First-principles data

When the initial uptake of trimethylaluminium after the inhibitor acetic acid (100 Pa; a full layer wherever it stays) on pristine Ru(0001) compared to a-Al$_{2}$O$_{3}$ with a surface OH density of 7.2 per nm² (precursor pressure at the surface 10 Pa) is calculated with transition-state theory on optB88-vdW//r2SCAN+rVV10 (no better than guessing on published processes) (remark: r2SCAN+rVV10 missed its lab check on sticking probabilities; first steps on ideal surfaces, not a film's selectivity; one patch of a glass that a learned potential made; the limits are for a further step that takes 1 s or no time; the slab has a lower form; this approach missed its lab check on selectivity; uptake on Al2O3 is rough; uptake on Ru(0001) may be too low), the lower limit of log10 r$_{uptake}$(Ru(0001)) − log10 r$_{uptake}$(Al$_{2}$O$_{3}$) at 150 °C is -17.0 and the upper limit of log10 of the uptake rate on Ru(0001) over that on Al$_{2}$O$_{3}$ at 150 °C is -11.1.